DFT results

With r2SCAN+rVV10, we obtain for a free-standing θ-Al2O3(010) slab (C2/m) with 12 cation layers (indexed on a 11.8 × 2.9 × 5.6 Å cell, bare) (remark: not checked against measurements) an average nearest-neighbour bond length in cation plane 1 counted inwards from the surface (mean of upper and lower faces) of 1.833 Å, an average nearest-neighbour bond length in cation plane 2 counted inwards from the surface (mean of upper and lower faces) of 1.812 Å, an average nearest-neighbour bond length in cation plane 3 counted inwards from the surface (mean of upper and lower faces) of 1.849 Å, an average nearest-neighbour bond length in cation plane 4 counted inwards from the surface (mean of upper and lower faces) of 1.850 Å, an average nearest-neighbour bond length in cation plane 5 counted inwards from the surface (mean of upper and lower faces) of 1.849 Å and an average nearest-neighbour bond length in cation plane 6 counted inwards from the surface (mean of upper and lower faces) of 1.849 Å.
Calculations on polar orthorhombic HfO2 (space group Pca2_1) with 6.25% of the cations replaced by La and 6.25% by Ta ((001) film at -2% biaxial strain, one quasi-random Hf28La2Ta2O64 cell, uniform polarization reversal through the tetragonal structure) with r²SCAN (remark: the same calculation in r2SCAN+rVV10 missed its lab check; real films switch at far lower fields) yield a theoretical intrinsic coercivity from the steepest slope of the polarization-reversal path, forward of 15.6 MV/cm and an ideal coercive field from the steepest point of the switching energy profile, backward of 15.4 MV/cm.
Calculations on the reaction Rh(CH2CHCH)* → Rh* + CH2CHCH* on Al/Rh-terminated RhAl(110) precovered with 11.9 Al per nm² (1.01 nm² cell) with harmonic transition-state theory on optB88-vdW//rev-vdW-DF2 (remark: the same calculation in rev-vdW-DF2 missed its lab check on clean surfaces' barriers; the saddle has no imaginary mode on a rigid slab; the surface itself rearranges) yield a base-10 logarithm of the forward reaction rate constant in s⁻¹ at 200 °C of 9.1, a base-10 logarithm of the forward reaction rate constant in s⁻¹ at 300 °C of 9.8, a base-10 logarithm of the forward reaction rate constant in s⁻¹ at 400 °C of 10.3 and a log10 of the reverse reaction rate per site in s⁻¹ at unit coverages and 300 °C of 5.4.
With r²SCAN, we obtain for C on the As site in AlAs (charge -1, Td symmetry, atom: the defect's C, with 4 Al as neighbours) a highest single-atom vibrational wavenumber with all other atoms frozen of 567 cm-1, a middle principal Einstein frequency of the atom with the rest of the lattice held fixed of 567 cm-1 and an Einstein-oscillator wavenumber ν̃_E for one atom vibrating along its axis of smallest force constant in an otherwise rigid lattice of 567 cm-1.